Simulation summary

Formula & Case & Functional & Remark & Result \\
\hline
near-interfacial oxygen vacancy in the HfO2/Si(001) system & 1.0 Å into the amorphous HfO2 from interface 2, the lower (001) face of Si against HfO2, at a site bonded to 1 Hf + 1 Si & DFT-HSE06 & one site in one model; a lower structure may be missing; this method missed its lab check & effective correlation energy U_eff at charge state +1 0.06 eV \\
*CHCHCCHO → *CHCHCCH + *O over Cu(111) & - & RPBE//rev-vdW-DF2 & - & reaction barrier measured from the adsorbed reactant 2.10 eV \\